Calculated properties

When the reaction C-H* + RuO4 → C-(RuO4·H)* at a full inhibitor layer of HCOOH (bound by HCOOH + OH* → CHO2* + H2O; 1.4 per nm²), less one molecule per cell, on methylated amorphous SiO2 (a model of SiOCH), with 2.8 Si-CH3 and 1.4 OH per nm² (1.45 nm² cell) is calculated with r2SCAN+rVV10 (remark: not checked against measurements; one patch of a glass that a learned potential made; the slab may have a lower form), the TS energy relative to separated reactants is 0.78 eV, the activation barrier from the adsorbed state is 1.36 eV, the shift of the transition-state energy by the inhibitor, inhibited less uninhibited surface, each at its best site is 0.00 eV and the reaction energy from the separated reactants to the adsorbed products is -0.90 eV.

We ran optB88-vdW//r2SCAN+rVV10 on the reaction Hf(NMe2)4 → HfC8H24N4(H)* (in which the surface's O-H bond parts, with what it took from the surface in brackets; Hf(NMe2)4 = tetrakis(dimethylamido)hafnium) at a full inhibitor layer of pyrrole (bound by pyrrole + OH* → C4H4N* + H2O; 3.3 per nm²) on amorphous HfO2 with 6.7×10¹⁴ OH/cm² (1.19 nm² supercell) (remark: not checked against measurements; from a constrained structure, not a true saddle; one patch of a glass that a learned potential made; the top may be a constrained point on the way into the layer) and found that its TS energy relative to separated reactants is -0.91 eV and its shift of the transition-state energy by the inhibitor, inhibited less uninhibited surface, each at its best site is 1.37 eV.

When the reaction MoCl5 → MoCl5* (between the inhibitors) at a full inhibitor layer of 1-octanethiol (bound by OctSH → C8H17S* + ½ H2; 5.9 per nm²), less one molecule per cell, on bare (110) face of molybdenum (1.54 nm² supercell) is calculated with rev-vdW-DF2//r2SCAN+rVV10 (remark: not checked against measurements; the inhibitors move aside, over an unknown barrier; the reference layer relaxed to a lower form; the top may be a constrained point on the way into the layer), the TS energy relative to separated reactants is -0.04 eV.

When the reaction O-H* + MoO2Cl2 → O-MoO2Cl* + HCl at a full inhibitor layer of butylphosphonic acid (bound by BuPO3H2 + OH* → PC4H10O3* + H2O; 5.4 per nm²), less one molecule per cell, on amorphous Al2O3 with 7.2 OH per nm² (1.11 nm² cell) is calculated with optB88-vdW//r2SCAN+rVV10 (remark: not checked against measurements; a higher saddle may lie on the way; one patch of a glass that a learned potential made; the reference layer relaxed to a lower form; the slab has a lower form), the TS energy relative to separated reactants is -0.24 eV and the activation barrier from the adsorbed state is 0.98 eV.

We ran r2SCAN+rVV10 on the reaction [C5H7O2]* + MoOF4 → F* + [C5H7O2]MoOF3* at a full inhibitor layer of acetylacetone (enol) (bound by Hacac → C5H7O2* + ½ H2; 2.7 per nm²) on bare (110) face of tungsten (1.48 nm² supercell) (remark: not checked against measurements; an unconfirmed saddle) and found that its TS energy relative to separated reactants is -0.54 eV.

We ran ωB97M-V//r2SCAN+rVV10 on the reaction Mo(cht)(CO)2* + H2 → MoH(cht)(CO)2* + H* (with that H on an atom that held the fragment) on NH2/NH-terminated amorphous Si3N4 (4.3 and 4.3 groups/nm², respectively) following the adsorption step Mo(cht)(CO)3 → Mo(cht)(CO)2* + CO (1.16 nm² supercell) (remark: not checked against measurements; a lower path may exist; its edge-sharing tetrahedra may be unusually reactive; one patch of a glass that a learned potential made; the reference surface relaxed to a lower form; the slab has a lower form) and found that its TS energy relative to separated reactants is 0.91 eV.

When the reaction Ru(C6H6)(chd) → C12H13Ru* + H* (by C-H scission; Ru(C6H6)(chd) = (benzene)(1,3-cyclohexadiene)ruthenium) at a full inhibitor layer of (dimethylamino)trimethylsilane (bound by SiMe3(NMe2) → SiC5H14N* + ½ H2; 1.9 per nm²) on bare (0001) face of ruthenium (1.57 nm² supercell) is calculated with rev-vdW-DF2//r2SCAN+rVV10 (remark: not checked against measurements; the inhibitors move aside, over an unknown barrier), the TS energy relative to separated reactants is -0.06 eV, the activation barrier from the adsorbed state is 0.48 eV, the shift of the transition-state energy by the inhibitor, inhibited less uninhibited surface, each at its best site is 2.56 eV and the reaction energy from the separated reactants to the adsorbed products is -0.68 eV.

When the reaction Si-CH3 + NH3 → Si-NH2 + CH4 of one molecule with one Si-CH3 bond in organosilicate glass (SiCOH) with one methyl group to three Si (modelled as Si30C10O55H30) (mean over 3 typical bonds) is calculated with rev-vdW-DF2 on r2SCAN+rVV10 geometries (remark: barely checked against measurements; the glass is a bond-switching model; probably about 0.2 eV too low, to judge by coupled cluster on molecules), the E(TS) − E(free molecule) − E(empty glass) is 2.04 eV and the energy barrier relative to the most stable pre-reaction complex at the bond is 2.35 eV.

When the reaction Ru(tmm)(CO)3 → Ru(tmm)(CO)2* + CO (Ru(tmm)(CO)3 = tricarbonyl(trimethylenemethane)ruthenium) at a full inhibitor layer of acetylacetone (enol) (bound by Hacac + OH* → C5H7O2* + H2O; 3.1 per nm²) on amorphous Ta2O5 with 4.7×10¹⁴ OH/cm² (1.27 nm² supercell) is calculated with HSE06-D3(BJ)//r2SCAN+rVV10 (remark: not checked against measurements; an unconfirmed saddle; one patch of a glass that a learned potential made; the slab has a lower form), the TS energy relative to separated reactants is 1.31 eV, the activation barrier from the adsorbed state is 2.05 eV and the shift of the transition-state energy by the inhibitor, inhibited less uninhibited surface, each at its best site is 0.66 eV.

When the reaction [C6H13S]* + HfCl4 → Cl* + [C6H13S]HfCl3 at a full inhibitor layer of hexanethiol (bound by HexSH → C6H13S* + ½ H2; 6.1 per nm²) on bare (111) face of copper (1.48 nm² supercell) is calculated with optB88-vdW//r2SCAN+rVV10 (remark: not checked against measurements; from a constrained structure, not a true saddle), the TS energy relative to separated reactants is 3.36 eV and the activation barrier from the adsorbed state is 3.75 eV.

We ran HSE06-D3(BJ)//r2SCAN+rVV10 on the reaction O-[C3H9Si]* + MoCl5 → O-MoCl4* + [C3H9Si]Cl at a full inhibitor layer of (dimethylamino)trimethylsilane (bound by SiMe3(NMe2) + H* → SiC3H9* + C2H7N; 3.0 per nm²), less one molecule per cell, on hydroxylated monoclinic ZrO2(-111), with 4.5 bridging OH per nm² (1.33 nm² cell) (remark: not checked against measurements; an unconfirmed saddle; other bonds change too) and found that its TS energy relative to separated reactants is -1.06 eV and its activation barrier from the adsorbed state is 1.28 eV.

We ran RPBE//r2SCAN+rVV10 on the reaction Ru(tmm)(CO)3 → Ru(tmm)(CO)2* + CO (Ru(tmm)(CO)3 = tricarbonyl(trimethylenemethane)ruthenium) on disordered RuO2 layer on Ru(0001), with 3.8 OH per nm² (a model of ruthenium's native oxide) (1.57 nm² cell) (remark: r2SCAN+rVV10 missed its lab check on barriers; its electronic state is in doubt; one patch of a glass that a learned potential made; other bonds change too) and found that its TS energy relative to separated reactants is 1.84 eV.